WC gives Ir4Sb3AsSe4 in R3 an electron effective mass m* of 0.35 mₑ. vdW-DF2 gives CsKMg₂Sb₂ in P4mm an electron effective mass m* of 0.11 mₑ. DFT (PBEsol) gives Au₃RbS₂ in P3̄m1 (remark: doubtful: two programs disagree under PBEsol) an electron effective mass m* of 0.42 mₑ. DFT (PBEsol) gives SrYCuSe3 in Cmcm an electron effective mass m* of 0.68 mₑ. M11-L gives AgLiS in F4̄3m an electron effective mass m* of 0.18 mₑ. DFT (r2SCAN) gives ordered In₀.₆₂₅Al₀.₃₇₅Sb in Cm an electron effective mass m* of 0.05 mₑ. hybrid DFT (HSE06) gives Li₅PTe in P4/mmm an electron effective mass m* of 0.40 mₑ. SCAN gives As₂BaTe₄ in R3̄m an electron effective mass m* of 0.12 mₑ. TPSS predicts that Cs2GeCl2I2 in I4/mmm has an electron effective mass m* of 0.30 mₑ. DFT (PBEsol) gives Be4Si3CN8 in C2 an electron effective mass m* of 0.65 mₑ. DFT (r2SCAN) predicts that Al₂InN₅Sc₂ in R3̄m has an electron effective mass m* of 0.47 mₑ. DFT (LDA) gives Al₂GeMgN₄ in I4̄2m an electron effective mass m* of 0.57 mₑ. SCAN+rVV10 gives KRbRuS2Cl4 in I-4m2 an electron effective mass m* of 0.99 mₑ. DFT (r2SCAN) gives BaSrAg4S4 in C2/m an electron effective mass m* of 0.20 mₑ. DFT (r2SCAN) gives GaGeKS₃Se in P1 an electron effective mass m* of 0.50 mₑ. r²SCAN+SOC gives AgBeCuGeS₄ in I4̄ (remark: doubtful) an electron effective mass m* of 0.25 mₑ.